HSE06 (partly with r²SCAN force constants) + T-matrix and Boltzmann transport run on 4H-SiC, W atom occupying a C lattice site (WC), 4H polytype, hexagonal (h) C site, charge +3, 1 unpaired electron, W relaxed off the site, like an interstitial beside a vacancy, no free-carrier scattering, 1e20 defects/cm³ (remark: the same calculation in r2SCAN missed its lab check on dopants that give free carriers; leaves out scattering by the defect's spin or reorientation; from a small supercell, whose images affect the defect strongly) finished: mean phonon-defect scattering rate at 2 THz (mass perturbation only) = 4.3 ns⁻¹, mean phonon-defect scattering rate at 3 THz (mass perturbation only) = 52 ns⁻¹, mean phonon-defect scattering rate at 4 THz (mass perturbation only) = 690 ns⁻¹, mean phonon-defect scattering rate at 6 THz (mass perturbation only) = 140 ns⁻¹, mean phonon-defect scattering rate at 8 THz (mass perturbation only) = 64 ns⁻¹, mean phonon-defect scattering rate at 12 THz (mass perturbation only) = 79 ns⁻¹
r²SCAN + T-matrix and Boltzmann transport run on zinc-blende GeSi in F-43m, Rh on Ge's site, ordered model, neutral, 1 unpaired electron, 1e20 defects/cm³ (remark: this method missed its lab check; leaves out scattering by the defect's spin or reorientation; rough, as its electronic state depends on the k-points; the real, disordered material conducts heat much less well) finished: mean phonon-defect scattering rate at 0.5 THz (mass perturbation only) = 0.0017 ns⁻¹, mean phonon-defect scattering rate at 1 THz (mass perturbation only) = 0.031 ns⁻¹, mean phonon-defect scattering rate at 1.5 THz (mass perturbation only) = 0.20 ns⁻¹, mean phonon-defect scattering rate at 2 THz (mass perturbation only) = 1.1 ns⁻¹, mean phonon-defect scattering rate at 3 THz (mass perturbation only) = 15 ns⁻¹, mean phonon-defect scattering rate at 4 THz (mass perturbation only) = 10 ns⁻¹
PBEsol (partly with r²SCAN force constants) + T-matrix and Boltzmann transport run on ZnInGaO4 in R3m, As on Zn's site, ordered model, charge +1, no free-carrier scattering, 1e20 defects/cm³ (remark: the same calculation in r2SCAN missed its lab check on dopants that give free carriers; the real, disordered material conducts heat much less well; rough, as it relaxed to another structure than r2SCAN's; that move may be an artifact of one k-point) finished: mean phonon-defect scattering rate at 1.5 THz (mass perturbation only) = 0.014 ns⁻¹, mean phonon-defect scattering rate at 4 THz (mass perturbation only) = 4.0 ns⁻¹
r²SCAN + T-matrix and Boltzmann transport run on beta-Ga2O3 in #12, Rh atom occupying a Ga lattice site (RhGa), octahedral Ga site, neutral, 1e20 defects/cm³ (remark: this method missed its lab check; the longest shear waves are probably too slow) finished: mean phonon-defect scattering rate at 1 THz (mass perturbation only) = 0.019 ns⁻¹